First-principles data

Task: estimate the r²SCAN+rVV10 result for orthorhombic CSi2Ge (space group Pmn2_1) (remark: doubtful: it includes the strain energy of another functional's geometry).
Answer: energy of mixing from CSi3 and CGe3 in the Pmmn structure 9.914 meV/atom

Task: estimate the MACE-MPA-0 (machine-learned potential) result for orthorhombic CSiGe2 (space group Pmn2_1) (remark: doubtful: it relaxed to a cell whose proportions differ from the given one's by over 8%).
Answer: energy of mixing from CSi3 and CGe3 in the Pmmn structure 15.13 meV/atom